Calculated properties

Formula, Symmetry, Theory, Voigt–Reuss–Hill shear modulus [GPa], Young's modulus (Voigt–Reuss–Hill average) [GPa], Poisson's ratio νH in the Hill approximation
IAtCl2, "P-1, #2", rVV10, 5.99, 15.72, 0.313